Computed values

With rev-vdW-DF2, we obtain for CH3C(CH2)CH2* on Ru(10-15) a Bader charge on the adsorbate (net) of -0.34 e, a work function shift on adsorption at 1 adsorbate per 1.35 nm² of -0.42 eV and a highest-frequency harmonic mode of the adsorbate of 3042 cm^-1.